According to transition-state theory on r²SCAN-D4//PBE0-D3(BJ), the gas-phase reaction AlH2Me → AlH + CH4 (remark: not checked against measurements) has a log10 of the high-pressure rate constant in s⁻¹ (200 °C) of -18.5, a log10 of the high-pressure rate constant in s⁻¹ (300 °C) of -12.9 and a log10 of the high-pressure rate constant in s⁻¹ (400 °C) of -8.9.